At the transition-state theory on rev-vdW-DF2//r2SCAN+rVV10 level, the reaction OH* + BuSH → SBu* + H2O (BuSH = butanethiol) on hydroxylated monoclinic HfO2(-111), with 2.3 terminal OH and 2.3 bridging OH per nm² (1.31 nm² cell, gas at 10 Pa) (remark: this method missed its lab check on sticking probabilities; a lower path may exist; with estimated vibrations) shows a lg(k/s⁻¹) for the reaction starting from the adsorbed state, 250 °C of 10.0.